Compound & Functional & Energy relative to the P6222 structure [meV/atom] \\
\hline
stishovite (silicon(IV) oxide) & r2SCAN meta-GGA & 130.8 \\